PBEsol run on monoclinic Al6 Ta1 Ti1 (C2/m), (010) facet, 7.6 Å film finished: work function = 4.42 eV
rSCAN run on monoclinic As1 P3 (Cm) (remark: doubtful: it includes the strain energy of another functional's geometry) finished: formation energy = 0.07 eV/atom
r2SCAN+rVV10 run on rhombohedral Cd1 Pb1 S1 Se1 (R3m), (11-20) facet, 8.3 Å film finished: surface energy = 0.41 J/m2
LDA run on hexagonal Ge3 Si1 (P63mc), (10-10) facet, 3.4 Å film, hydrogen-capped finished: distance between the film's outermost nuclei other than H = 2.220 Å, shortest distance between two atoms other than H = 2.361 Å
AM05 run on tetragonal Al1 Tc2 (I4/mmm), Va_Tc⁰ center, 27-atom cell, Al-rich (remark: doubtful: it includes the strain energy of another functional's geometry) finished: formation energy = 2.81 eV
PBE run on tetragonal Ca2 Pb3 Sn3 (P-4m2), Y_Ca center (next to 4 Pb and 8 Sn), 12.5% Y (remark: doubtful) finished: density of states within about 0.4 eV of the Fermi level = 0.458 states/eV per atom
PBEsol run on tetragonal Ge1 O4 Si1 (P-421m), (001) facet, 16.7 Å film finished: surface energy = 2.60 J/m2
PBE+D3(BJ) run on HfPtSSe3 (P3m1), P substituting for Se (site 1 of 3), 1 in 12 finished: lattice constant a = 3.685 Å, lattice constant c = 10.98 Å, mean distance from the doped site to its 3 nearest neighbours = 2.360 Å, change in volume per atom = -2.051 %
PBEsol run on trigonal Pb3 S2 Se1 (P-3m1) (remark: doubtful: the gap is so narrow that the bands may be inverted) finished: electron effective mass = 0.10 m_e
revTPSS run on cubic Hf1 Mg4 N4 (P-43m), C_N center, 1 in 16 finished: calculated widest gap near the Fermi level = 1.509 eV, calculated gap between filled and empty levels = 0.000 eV
r2SCAN+rVV10 run on MoReS2Te2 (Cm), sheet, 2 layers finished: density of states within about 0.2 eV of the Fermi level = 0.405 states/eV per atom
PBE0 run on monoclinic Ba2 S1 Se3 (Pc) finished: calculated band gap = 2.37 eV
LDA run on rhombohedral Al2 La1 O6 Y1 (R32), Cd_Al center, 1 in 8 (remark: doubtful: the cell's symmetry or starting geometry may have kept it from a lower structure) finished: largest spin moment on one atom = 0.133 μB
rev-vdW-DF2 run on B27-TiB, (001) facet, 6.7 Å film finished: density of states within about 0.2 eV of the Fermi level = 0.785 states/eV per atom
rev-vdW-DF2 run on hexagonal close-packed Pb, (10-10) facet, 9.0 Å film finished: density of states within about 0.2 eV of the Fermi level = 0.651 states/eV per atom
PBE run on PtCuAl3 (P3m1), neutral Pt interstitial, 30-atom cell finished: largest shift of a host atom = 2.850 Å